Simulation summary

At the r²SCAN+rVV10 with HSE06 band edges level, P63/m Si3N4(0001) on Cmcm AgCuS(001) shows a valence band discontinuity ΔE$_{v}$ (positive if higher in the film) of -0.42 eV and a conduction band discontinuity ΔE$_{c}$ (positive if higher in the film) of 4.24 eV.
According to r²SCAN+rVV10, a film of Re (0001) on HfO$_{2}$ (110) (polar orthorhombic hafnia type) has an interfacial distance of 1.41 angstrom.
According to r²SCAN, GaN covered by amorphous Sm$_{0.6}$Ti$_{0.4}$O$_{1.7}$ (remark: a learned potential made the glass) has a dielectric film density of 5.736 g/cc and a relative permittivity of the insulating film at optical frequencies of 4.145.
According to r²SCAN with hybrid band edges, 4H-SiC covered by amorphous La$_{0.8}$Ga$_{0.2}$O$_{1.5}$ (remark: a learned potential made the glass; this method failed a lab check: barrier for electrons) has a conduction band offset (insulator relative to the semiconductor) of 0.158 eV.
According to r²SCAN+rVV10, InSb (110) (F$\bar{4}$3m) with a Ti (10$\bar{1}$0) (P6$_{3}$/mmc) overlayer has a minimum distance across the interface d$_{min}$ of 2.76 angstrom and a dipole-induced potential shift at the interface of -0.38 eV.
According to r²SCAN+rVV10 with HSE06 band edges, AlInP$_{2}$ (100) (P$\bar{4}$m2) [zincblende (110)] deposited on ZnS (10$\bar{1}$0) (P6$_{3}$mc) [4H polytype] has a valence band discontinuity ΔE$_{v}$ (positive if higher in the film) of 0.46 eV and a conduction band discontinuity ΔE$_{c}$ (positive if higher in the film) of -0.79 eV.
According to r²SCAN with HSE06 band edges, 6H-SiC (000$\bar{1}$) with a TiOs overlayer (remark: this method failed its lab check) has a φ$_{Bn}$ of 1.37 eV and a φ$_{Bp}$ of 1.54 eV.
At the r²SCAN level, ZnO (10$\bar{1}$0) with a RhPb$_{2}$ overlayer shows an interfacial energy of 0.85 J/m².
According to r²SCAN+rVV10, a film of Ir (111) on anti-anatase-structured Mo$_{2}$N (100) (remark: this method failed its lab check) has a W$_{sep}$ of 4.35 J/m², a W$_{ad}$ (capped at 2γ_metal) of 4.35 J/m² and a Young's contact angle of 60 deg.
At the r²SCAN+rVV10 level, Fd-3m ZrW2(110) on Pnma NdRhO3(100) shows a minimum distance across the interface d$_{min}$ of 1.96 angstrom and a dipole-induced potential shift at the interface of -1.41 eV.
At the HSE06+SOC level, In0.4375Al0.1875Ga0.375As0.5Sb0.5/AlAs0.25Sb0.75 on InAs(001) shows a conduction band discontinuity ΔE$_{c}$ (positive if higher in the second layer) of 0.623 eV, a valence band discontinuity ΔE$_{v}$ (positive if higher in the first layer) of 0.209 eV, a calculated bandgap of the first layer of 0.581 eV and a calculated bandgap of the second layer of 1.412 eV.
At the dielectric-dependent PBE0 level, GaN covered by amorphous Mg$_{0.7}$Zn$_{0.3}$O (remark: a learned potential made the glass) shows a calculated forbidden gap width of the dielectric of 4.513 eV.
At the r²SCAN+rVV10 level, a film of Ru (0001) on niobium monoxide-structured NbO (110) shows a W$_{sep}$ of 3.63 J/m², a W$_{ad}$ (capped at 2γ_metal) of 3.63 J/m², a Young's contact angle of 83 deg and an interfacial distance of 1.93 angstrom.
According to r²SCAN+rVV10 with HSE06 band edges, AgAlSe$_{2}$ (110) (I$\bar{4}$2d) deposited on Rb$_{2}$P$_{3}$ (001) (Fmmm) has a valence band discontinuity ΔE$_{v}$ (positive if higher in the film) of -1.51 eV and a conduction band discontinuity ΔE$_{c}$ (positive if higher in the film) of -0.55 eV.
At the r²SCAN level, Si (100) with a Gd$_{3}$Si$_{5}$ overlayer, with Cl segregation shows an interfacial energy of 0.53 J/m².
According to r²SCAN+rVV10, Si (100) (Fd$\bar{3}$m) with a SrTiN$_{2}$ (001) (P4/nmm) overlayer has a minimum distance across the interface d$_{min}$ of 1.75 angstrom and a dipole-induced potential shift at the interface of -3.55 eV.